Computed values

Q: What does HSEsol give for trigonal SrSn$_2$Se$_3$ (10$\bar{1}$0) [P$\bar{3}$m1] (d$_{slab}$ = 3.7 Å)?
A: The VBM depth below vacuum is 5.02 eV.

Task: estimate the DFT (r2SCAN) result for monoclinic VNbO$_4$ (001) [P2/c] (d$_{slab}$ = 5.0 Å).
Answer: VBM depth below vacuum 4.92 eV

Q: What does DFT (r2SCAN) give for the (100) surface of Rb2UO4 [I4/mmm] (8.7 Å film)?
A: The VBM depth below vacuum is 3.80 eV.

Task: estimate the r2SCAN+rVV10 result for the (110) surface of K3CrH6 [Fm-3m] (11.9 Å film).
Answer: VBM depth below vacuum 3.94 eV

Q: What does BEEF-vdW give for the (100) surface of SrGeOSe2 [P212121] (9.3 Å film)?
A: The VBM depth below vacuum is 5.66 eV.

Q: What does r2SCAN+SOC give for the (11-20) surface of Sr2AsCl [R-3m] (6.7 Å film)?
A: The VBM depth below vacuum is 3.38 eV.

Q: What does optB88-vdW give for the (10-10) surface of GaAl2P3 [P31m] (17.3 Å film)?
A: The VBM depth below vacuum is 5.86 eV.

Q: What does DFT (r2SCAN) give for rhombohedral CdAl$_4$As$_4$Se (11$\bar{2}$0) [R3m] (d$_{slab}$ = 4.0 Å)?
A: The VBM depth below vacuum is 5.91 eV.